First-principles data

Crystal	Space group	Method	Remark	Formation energy [eV/atom]
monoclinic TbNi8Si3	C2/c, monoclinic	DFT-PBE	-	-0.57
trigonal NiCrAs$_6$P$_2$	P$\bar{3}$1c	DFT-PBE	-	-0.08
GaAlSb2	P3m1	DFT-PBEsol	-	-0.12
orthorhombic cesium lithium oxide CsLiO	Cmcm	DFT-PBE	doubtful: it includes the strain energy of another functional's geometry	-1.31
tetragonal sodium copper rhenium oxide NaCuRe$_2$O$_8$	I$\bar{4}$	DFT-PBEsol	-	-1.50
Re4SeTe7	P3m1	DFT (LDA)	-	0.30
trigonal Co$_3$Cu$_4$Al intermetallic	P3m1	SevenNet-0 (machine-learned potential)	-	0.03
trigonal Zn$_4$Hg$_4$S$_7$Se	P3m1	r2SCAN+D3(BJ)	-	-0.59